DFT (LDA) gives Ag₈S [Immm] (starting from the Immm structure) an average volume per atom of 18 Å^3/atom.
HSE06@PBE predicts that a two-dimensional crystal of tungsten(IV) sulfide (WS₂) has a computed Eg^dir of 2.559 eV.
PET-MAD-S 1.6 (machine-learned potential) predicts that CsPbBr₂Cl [P4/mmm] ((110) in-plane biaxial strain of -1%) has an average volume per atom of 40 Å^3/atom.
DFT-PBEsol predicts that ZrHfSiO6 [P2221] (P2221 order with 100% unlike pairs) has an energy relative to the P2 ordering of 0.005 meV atom⁻¹.